indium aluminum nitride (InAlN$_{2}$) [I$\bar{4}$2d], silicon substituting for aluminum / r²SCAN with HSE06 band edges / (+/0) CTL above the VBM: 2.51 eV / (+/0) CTL below the CBM: 0.03 eV
β-PbO, sulfur substituting for oxygen / HSE06 (remark: further charges may be stable) / (4+/2+) CTL above the VBM: 0.53 eV / (4+/2+) CTL below the CBM: 2.42 eV / (2+/0) CTL above the VBM: 1.00 eV / (2+/0) CTL below the CBM: 1.95 eV
scheelite-type TcKO$_{4}$, nitrogen substituting for oxygen / HSE06 / (3+/2+) CTL above the VBM: 0.23 eV / (3+/2+) CTL below the CBM: 4.54 eV / (2+/+) CTL above the VBM: 1.70 eV / (2+/+) CTL below the CBM: 3.07 eV / (+/0) CTL above the VBM: 2.59 eV / (+/0) CTL below the CBM: 2.18 eV
Be$_{2}$BaSi$_{2}$O$_{7}$ [Pmn2$_{1}$], nickel substituting for beryllium / r²SCAN with HSE06 band edges / (-/2-) CTL above the VBM: 5.92 eV / (-/2-) CTL below the CBM: 1.71 eV / (2-/4-) CTL above the VBM: 7.50 eV / (2-/4-) CTL below the CBM: 0.13 eV